[optB88-vdW//rev-vdW-DF2] CN(a) → C(a) + N(a) over the Co/Si-terminated CoSi2(110) facet (remark: the same calculation in rev-vdW-DF2 missed its lab check): forward activation barrier from the adsorbed reactant = 1.26 eV
[rev-vdW-DF2] elementary step CH3OH* → CH3* + OH* over Mo(110) in the presence of 2.7 preadsorbed CH2CHCH2 species per nm², slab cell with a surface area of 1.12 nm² (remark: this method missed its lab check on clean surfaces' barriers; only an estimate, as no saddle converged): forward activation barrier from the adsorbed reactant = 0.90 eV, activation barrier for the back reaction starting from separately adsorbed products = 2.63 eV, transition-state destabilisation relative to the clean surface, both energies referenced to the gas (positive = less stable) = 0.07 eV
[r2SCAN+rVV10//rev-vdW-DF2] I loss from AlI3* to give AlI2* and I* on the Al-terminated (110) facet of Al3Ti already carrying 15.0 F adatoms per nm², slab cell with a surface area of 1.4 nm² (remark: the same calculation in rev-vdW-DF2 missed its lab check on clean surfaces' barriers; the surface itself rearranges; it may split as it lands; the layer has a lower arrangement that the search missed; the layer rearranges into a higher form than its reference, and a lower one may exist; may include a further rebuilding of the surface; only an estimate, as no saddle converged): forward activation barrier from the adsorbed reactant = 1.42 eV
[RPBE//rev-vdW-DF2] CH3CHCH2(ads) → CH2CHCH2(ads) + H(ads) on the Pt(111) surface: forward activation barrier from the adsorbed reactant = 0.98 eV, ETS relative to the gas-phase reactant = 0.47 eV
[optB88-vdW//rev-vdW-DF2] the reaction Rh(hfac)* → Rh(CF3C(O)CC(CF3)O)* + H* on Rh(100), hfac: hexafluoroacetylacetonate (remark: the same calculation in rev-vdW-DF2 missed its lab check; a bond is so stretched that an adsorbate may be little more than its pieces; the barrier may be far too high, as the path may not begin at the reactant's lowest pose): forward activation barrier from the adsorbed reactant = 0.93 eV
[optB88-vdW//rev-vdW-DF2] the reaction Zn(C2H5)(acac)* → Zn(acac)* + C2H5* on Co(0001), acac: acetylacetonate (remark: the same calculation in rev-vdW-DF2 missed its lab check; a bond is so stretched that an adsorbate may be little more than its pieces): forward activation barrier from the adsorbed reactant = 0.17 eV
[RPBE//rev-vdW-DF2] reaction AlH(Cp)* → AlH* + (Cp)* on Al/Ru-terminated RuAl(110) (remark: an adsorbate's ring lies on the surface, and has nearly left its metal): forward activation barrier from the adsorbed reactant = 0.47 eV
[r2SCAN+rVV10//rev-vdW-DF2] reaction HfCp2NCl* → HfCp2Cl* + N* on Hf/N-terminated HfN(100) (remark: the same calculation in rev-vdW-DF2 missed its lab check; only an estimate, as no saddle converged): forward activation barrier from the adsorbed reactant = 2.54 eV
[optB88-vdW//rev-vdW-DF2] the reaction Cu(CH3N(CH3)CH2C(CH3)O)* → Cu* + CH3N(CH3)CH2C(CH3)O* on Al/Cu-terminated θ-CuAl2(101) (remark: the same calculation in rev-vdW-DF2 missed its lab check; the saddle has no imaginary mode on a rigid slab; the barrier may be too low, as DFT didn't follow the whole path; an earlier saddle may be higher): forward activation barrier from the adsorbed reactant = 0.49 eV
[rev-vdW-DF2] dissociation of Co(CO)3(NO)* into Co(CO)2(NO)* and CO* on the Co/Si-terminated CoSi(100) surface precovered with 13.7 Si atoms per nm², slab cell with a surface area of 1.17 nm² (remark: this method missed its lab check on clean surfaces' barriers; an adsorbed state may be short-lived): forward activation barrier from the adsorbed reactant = 0.57 eV
[r2SCAN+rVV10//rev-vdW-DF2] reaction Al(CH3CH(CH2)CH3)2(dmap)* → Al(CH3CH(CH2)CH3)(dmap)* + CH3CH(CH2)CH3* on Al-terminated NiAl(100), dmap: 1-dimethylamino-2-propoxide (remark: the same calculation in rev-vdW-DF2 missed its lab check): forward activation barrier from the adsorbed reactant = 0.42 eV, ETS relative to the gas-phase reactant = -2.35 eV
[optB88-vdW//rev-vdW-DF2] SiH4(ads) → SiH3(ads) + H(ads) on Si-terminated TaSi2(10-12), CH3O-precovered at 7.9 nm⁻², slab cell with a surface area of 1.53 nm² (remark: the same calculation in rev-vdW-DF2 missed its lab check on clean surfaces' barriers; the surface itself rearranges; the layer rearranges into a lower form than its reference; an adsorbed state may be short-lived; it may split as it lands; the layer has a lower arrangement that the search missed; counts from the reactant's rearranged layer; the top may be too high, as its layer is in a higher form than the reactant's; the search may have missed a lower arrangement of the layer; may include a further rebuilding of the surface): forward activation barrier from the adsorbed reactant = 0.52 eV
[rev-vdW-DF2] the reaction Ir(cod)(Cp)* → Ir(cyclo[CCHCHCHCH])(cod)* + H* on Ir(100), cod: 1,5-cyclooctadiene (remark: this method missed its lab check): forward activation barrier from the adsorbed reactant = 0.39 eV, ETS relative to the gas-phase reactant = -1.39 eV
[r2SCAN+rVV10//rev-vdW-DF2] the reaction SiHI2* → SiI2* + H* on Si-terminated Mo3Si(110) precovered with 11.8 Si per nm², 1.35 nm² cell (remark: the same calculation in rev-vdW-DF2 missed its lab check on clean surfaces' barriers): forward activation barrier from the adsorbed reactant = 0.90 eV, transition-state destabilisation relative to the clean surface, both energies referenced to the gas (positive = less stable) = 1.04 eV
[rev-vdW-DF2] reaction SiH3Cl* → SiH3* + Cl* on Si-terminated tetragonal WSi2(112) precovered with 4.0 N(CH3)2 per nm², slab cell with a surface area of 1.24 nm² (remark: this method missed its lab check on clean surfaces' barriers; the barrier may be too high, as the path starts above the reactants' lowest state): forward activation barrier from the adsorbed reactant = 1.40 eV, activation barrier for the back reaction starting from separately adsorbed products = 2.20 eV, ETS relative to the gas-phase reactant = 1.09 eV, transition-state destabilisation relative to the clean surface, both energies referenced to the gas (positive = less stable) = 1.16 eV
[rev-vdW-DF2] the reaction Al(CH3)3* → Al(CH3)2* + CH3* on Al-terminated γ-TiAl(110) precovered with 4.4 N(CH3)2 per nm², 1.37 nm² cell (remark: this method missed its lab check on clean surfaces' barriers; an adsorbed state may be short-lived; it may split as it lands; the saddle has no imaginary mode on a rigid slab; the layer rearranges into a higher form than its reference, and a lower one may exist): forward activation barrier from the adsorbed reactant = 1.42 eV